Crystal & Symmetry & Functional & Mean distance from P to its 3 nearest neighbours [Å] \\
\hline
Ni2BiSbP2 & P21 & r2SCAN & 2.319 \\